zinc-blende Si$_{0.5}$Ge$_{0.5}$ (F$\bar{4}$3m, cubic) / HSE06@PBE / computed E$_{gap}$ 1.09 eV [measured: Si0.5Ge0.5 (alloy, amorphous): optical gap = 1.43 eV (film, hydrogenated a-Si,Ge:H, about 50 at.% Ge, magnetron sputtered, Tauc plot)]